Calculated properties

r²SCAN+SOC run on Sr2MgAu3Al4 [C222], Pb-for-Al substitution (site 1 of 3), 1 in 12 finished: density of states within about 0.4 eV of the Fermi level = 0.443 states/eV per atom
PBEsol run on V3RuNi3Si5 [R3m], Nb-for-vanadium substitution (site 2 of 3), 1 in 9 finished: density of states within about 0.4 eV of the Fermi level = 0.639 states/eV per atom, net spin moment of the cell = 0.000 μB, largest spin moment on one atom = 0.000 μB
SG4 run on Zr2TiRh3(001) slab [Immm], 21.9 Å film finished: density of states within about 0.2 eV of the Fermi level = 0.543 states/eV per atom
HSE06 run on PdAu8, film with its surfaces parallel to the (110) planes, about 12 Å thick ({100} on the underlying cubic axes) finished: work function = 5.1 eV
PBEsol run on Cu2Ti3CrS8 [R-3m], neutral Cu on the Ti site, 28-atom cell (remark: not the ground state) finished: density of states within about 0.4 eV of the Fermi level = 0.394 states/eV per atom, largest spin moment on one atom = 2.447 μB
HSE06+D3 run on SrS2O6 [R3], isolated sheet, 3 layers (remark: doubtful: the cells may differ in a second way, such as a distortion that only some of them made, so their differences needn't come from the stated change) finished: calculated band gap = 7.2 eV
HSE12s run on Ta3Pd(100) slab [Cmmm], 6.9 Å film (remark: doubtful: it includes the strain energy of another functional's geometry) finished: surface energy = 2.8 J/m2
PBEsol run on LaIn2BiSe4 [P2/m] finished: shear modulus (Hill average) = 19.08 GPa, Young's modulus (Hill average) = 49.17 GPa, Poisson's ratio (Hill average) = 0.288, longitudinal speed of sound in a polycrystal = 3.175 km/s, transverse speed of sound in a polycrystal = 1.731 km/s, elastic Debye temperature = 186.8 K
r2SCAN run on Ti2CN [P3m1], neutral N vacancy defect (site 3 of 3), 48-atom cell finished: mean outward shift of the defect site's first shell of neighbours = 0.062 Å, largest shift of a host atom = 0.070 Å
HSE06 run on Ba2Ta2O7 [C2/m] finished: shortest distance between two atoms = 1.830 Å
PBEsol run on AgAl7 [R-3m], In substituting for Al (site 1 of 4), 1 in 28 finished: substitution energy = 0.7 eV
r²SCAN+SOC run on CoO8Cl2 [R-3], sheet, 1 layer finished: net magnetic moment = 0.3 μB/atom